{"formula": "Pca2_1 HfO2 (111) slab in vacuum (6 cation layers)", "case": "c as polar axis, positive polar surface functionalized with OH⁻ and negative one with H⁺, areal density 1 per 45 Å² each", "xc": "one-shot HSE06 on r²SCAN+rVV10 orbitals and geometries", "remark": "not checked against measurements; sensitive to the arrangement of H; the k-mesh can miss a band edge", "ionization energy at the positive polar face [eV]": 7.29, "ionisation energy at the polarisation's negative face [eV]": 6.73, "Eea (positively polarised face) [eV]": 1.63, "electron affinity E_vac − EC on the side with negative bound polarization charge [eV]": 1.07, "calculated Eg (counting any surface states) [eV]": 5.66}
{"formula": "m-Hf0.5Zr0.5O2 (001) slab in vacuum (P21/c, 6 cation layers)", "case": "Hf and Zr in alternate planes, 2×1 cell, bare, doped with 1 Y for Hf and 1 interstitial H per 53 Å² cell, dopants in the second cation layer at the face with the lower vacuum level before doping", "xc": "r²SCAN+rVV10", "remark": "not checked against measurements; includes a move of the H to the surface; the k-mesh can miss a band edge", "ionization potential, face with the higher vacuum level before doping [eV]": 8.11, "ionisation energy at the face with the lower vacuum level before doping [eV]": 6.25, "electron affinity at the face with the higher pre-doping vacuum level [eV]": 4.23, "EA at the face with the lower vacuum level prior to doping [eV]": 2.37, "calculated Eg (counting any surface states) [eV]": 3.88}
{"formula": "a free-standing (001) film of 6 cation layers cut from polar orthorhombic (Pca21) Hf0.5Zr0.5O2", "case": "polar axis c, Hf and Zr in alternate planes, with 2 H2O taken up on each face per 26 Å² cell, faces named by its polarization as cut", "xc": "one-shot HSE06 on r²SCAN+rVV10 orbitals and geometries", "remark": "not checked against measurements; the film left that phase as it relaxed, and what it became depends on the search; sensitive to the arrangement of H; the k-mesh can miss a band edge", "ionization energy at the positive polar face [eV]": 5.80, "ionisation energy at the polarisation's negative face [eV]": 6.23, "Eea (positively polarised face) [eV]": 0.60, "electron affinity E_vac − EC on the side with negative bound polarization charge [eV]": 1.03}
{"formula": "m-HfO2 (111) slab in vacuum (P21/c, 6 cation layers)", "case": "no surface passivation, Al incorporated mid-film on Hf sites, 2 per 49 Å² cell along with 1 oxygen vacancy", "xc": "one-shot HSE06 on r²SCAN+rVV10 orbitals and geometries", "remark": "not checked against measurements; the k-mesh can miss a band edge", "ionization energy of the surface with the higher vacuum level [eV]": 7.93, "ionization energy of the surface with the lower vacuum level [eV]": 7.45, "depth of the conduction band minimum below the higher of the two surface vacuum levels [eV]": 2.48, "lower-vacuum-level-side electron affinity [eV]": 2.00, "calculated Eg (counting any surface states) [eV]": 5.45}